Calculated properties

Compound, System, Method, Remark, Gallium-69 hyperfine parameter along the principal axis of weakest coupling [MHz], Gallium-69 hyperfine parameter along the principal axis of second-strongest coupling [MHz], ⁶⁹Ga principal hyperfine coupling constant (largest in magnitude) [MHz]
wurtzite GaN, "substitutional Cd impurity at the Ga site neighboring a F interstitial, charge -1, spin 1/2, about C1 symmetry, nucleus: Ga with 4 N at 1.93 to 1.95 Å, 4.54 Å from the atom with the most spin", HSE06, the isotropic part lacks core polarization, 6.92, 7.25, 20.3